First-principles data

Task: estimate the r2SCAN meta-GGA result for the (10-10) face of trigonal Sr$_2$PtSn$_6$ (space group P-3m1) (11.6 Å film).
Answer: surface energy per unit area 0.4 J/m2

Q: What does DFT-LDA give for the (100) surface of YPd2Zn4 (space group P42/mnm) (11.0 Å film) (remark: doubtful: it includes the strain energy of another functional's geometry)?
A: The surface energy per unit area is 1.8 J/m2.